Calculated properties

compound, case, method, remark, NQCC C_Q for ¹⁷O [MHz]
underdense amorphous InGaZnO4 of density 5.24 g/cm³, "O atom (bonded to 1 In, 1 Ga and 1 Zn; to 1 In, 1 Ga and 2 Zn without the defect; 3.34 Å from the defect) at interstitial H (charge +1; as a hydroxyl; nearest metals In at 2.6 Å, Zn at 2.6 Å, Ga at 2.7 Å, In at 2.8 Å and Zn at 2.8 Å)", HSE06 on r2SCAN geometries, such values missed their lab check; a learned potential made the glass, 4.51